Task: estimate the transition-state theory on rev-vdW-DF2//r2SCAN+rVV10 (no better than guessing on published processes) result for the initial uptake of (cyclopentadienyl)tris(dimethylamido)hafnium with no inhibitor on Si(100)-(2×1), with one NH2 and one H on each dimer, and every NH2 on the same side of the row versus amorphous SiO2 with 4.1 OH per nm² (at 10 Pa precursor) (remark: this method missed its lab check on sticking probabilities; first steps on ideal surfaces, not a film's selectivity; one patch of a glass that a learned potential made; the slab has a lower form; this approach missed its lab check on selectivity).
Answer: log10 of the uptake rate on nitrided Si over that on SiO2 (150 °C) -7.9, log10 of the uptake rate on nitrided Si over that on SiO2 (250 °C) -8.1 and log10 of the uptake rate on nitrided Si over that on SiO2 (350 °C) -8.2